Calculated properties

The (010) surface of AgCuS2 (space group P21/c) (4.7 Å film) was studied in PBEsol+D3(BJ), where its density of states within about 0.2 eV of the Fermi energy equals 0.987 states/eV per atom.

Within DFT (LDA), the (0001) face of hcp Ag (space group P6₃/mmc, no. 194) (slab thickness = 7.2 Å) (remark: doubtful) is found to have a density of states within about 0.2 eV of the Fermi energy of 0.308 states/eV per atom.